DFT results

| Crystal | Symmetry | Case | Method | Remark | Result |
|---|---|---|---|---|---|
| KGeF2Cl | P21/m | (010) surface plane, 5.9 Å film | HISS | - | theoretical smallest direct gap 5.614 eV |
| Fr2PdH6 | Fm-3m | - | DFT-HSE06 | - | theoretical widest gap near the Fermi level 4.409 eV; theoretical gap between filled and empty levels 4.409 eV |
| Y2ZnIn | P4/mmm | (110) surface plane, 12.7 Å film | DFT-HSE06 | - | density of states within about 0.2 eV of the Fermi level 0.743 states/eV per atom |
| Ga2Al2NP3 | P3m1 | - | SCAN+rVV10 | - | mean electron effective mass 0.19 electron masses |
| ordered Ge0.4Si0.6 | I-4m2 | neutral Ge vacancy (V_Ge) (next to 2 Ge and 2 Si), 50-atom cell | DFT-HSE06 | - | theoretical gap between filled and empty levels 0.059 eV |
| manganese aluminum (MnAl) | Pm-3m | (110) surface plane, 10.3 Å film | DFT-HSE06 | - | net magnetic moment 1.9 μB per atom |
| Mo4Cr | I4/m | (110) surface, 9.7 Å film | DFT-HSE06 | - | theoretical band gap 0.0 eV |
| SrGaP | Pnma | As substituting for P (As_P), 1 in 8 | DFT-PBEsol | - | substitution energy 0.1 eV |
| NbRuP | Pnma | (001) surface plane, 14.3 Å film | r²SCAN+D3(BJ)-ATM | - | density of states within about 0.2 eV of the Fermi level 0.519 states/eV per atom |
| Y4Sc3 | I4/mmm | (110) surface plane, 12.1 Å film | DFT-HSE06 | doubtful: it includes the strain energy of another functional's geometry | surface energy 1.0 J/m² |
| SrCo2Ga9 | P6/mmm | Fe substituting for Co (Fe_Co), 1 in 4 | WC | - | density of states within about 0.4 eV of the Fermi level 0.260 states/eV per atom |
| KNaSmTaO5 | P4/nmm | - | CAM-B3LYP | - | largest spin moment on one atom 4.905 μB |
| TiMo3 | Fm-3m | - | r²SCAN+SOC | - | formation energy -0.1 eV per atom |
| RbLi2BiCl6 | R-3 | - | DFT-PBEsol | - | elastic constant C13 7.58 GPa; elastic constant C33 22.95 GPa; elastic constant C44 5.19 GPa; Poisson's ratio (Hill average) 0.284; longitudinal speed of sound in a polycrystal 2.914 km/s; transverse speed of sound in a polycrystal 1.600 km/s |
| Y6UO12 | R-3 | N substituting for O (4-fold site), 1 in 24 | DFT-HSE06 | doubtful | theoretical widest gap near the Fermi level 2.563 eV |
| Ba3Ag4Sn2 | C2/m | (010) surface plane, 4.8 Å film | DFT-HSE06 | doubtful: it includes the strain energy of another functional's geometry | surface energy 0.6 J/m² |